formula  system  functional  remark  summed spin population Σρ(Si) [electrons]  summed spin population Σρ(Ti) [electrons]
Si  Ti in an interstitial position, charge 0, spin 1, about C3v symmetry  HSE06 hybrid DFT  the ground state is unsure  0.71  1.29